cubic OsZr (Pm3̄m) by r²SCAN → elastic shear modulus 110 GPa, elastic modulus (E) 283 GPa